Fe3Mn2Ni2Pd3(110) slab [P4mm, no. 99], 7.6 Å thin film | HSE06 (remark: not the ground state) | DOS within ~0.2 eV of EF 0.277 states/eV per atom | spin polarisation in the vicinity of the Fermi level -4.69 % | largest atomic spin magnetic moment 4.549 μB
BaSr5Sn2Te8 [Amm2] | PBEsol | ΔEf -1.35 eV atom⁻¹
ordered Ga0.8Al0.2P0.6As0.4 [R3m, no. 160], In on the Ga site (site 1 of 4), 1 of 16 replaced | PBEsol | ΔE_sub 0.60 eV
ordered SnPtS1.5Se2.5 [P3m1, no. 156], In on the Pt site (next to 6 Se), 1 of 6 replaced | LDA | DOS within ~0.4 eV of EF 0.247 states/eV per atom
Cl6NaSr2Tl [R3, no. 146], In on the Tl site, 1 of 4 replaced | DD-r2SCANH | computed largest gap near EF 6.428 eV | computed E_LUMO − E_HOMO 6.428 eV
iron disilicide (FeSi2) [P4/mmm, no. 123], (110) slab, 5.7 Å thin film | LDA | DOS within ~0.2 eV of EF 0.833 states/eV per atom
As2K [C2/m, no. 12] | r2SCAN | V/N 29.2 Å³ per atom
CaNbO3 [Pnma], (100) surface, 11.3 Å film | r2SCAN | work function 2.91 eV